Simulation summary

## hydroxylated α-cristobalite SiO₂(101) (single silanols, 4.9 OH/nm²), reaction O-Ge(OMe)3* + Se(SiMe3)2 → O-Ge(OMe)2(Se(SiMe3))* + SiMe3(OMe) (ligand swap with a co-reactant; following O-H* + Ge(OMe)4 → O-Ge(OMe)3* + MeOH; the grafted Ge is bonded to one O of the surface), lateral cell size 1.63 nm²
RPBE//r²SCAN+rVV10 results
remark: not checked against measurements
energy of adsorption of the unreacted species (exothermic taken as negative): 0.38 eV
ΔE_rxn (separated reactants → separated products): -0.47 eV
reaction energy ΔE at the best site sampled, with reactants and products at infinite separation: -0.50 eV
energy of the adsorbed products relative to the separated reactants, prior to desorption: -0.15 eV
gaseous product desorption energy: -0.32 eV